DFT results

Task: estimate the PBEsol result for CuInAl intermetallic (Ima2).
Answer: near-Fermi-level density of states (DOS, window half-width ≈ 0.4 eV) 0.343 states/eV per atom

Q: What does r2SCAN give for the point defect Br(S) (site 1 of 2) in Sn4AsSeS2 (P2/m) (1 out of 8)?
A: The average nearest-neighbor distance at the 6-coordinate dopant site is 3.085 angstrom.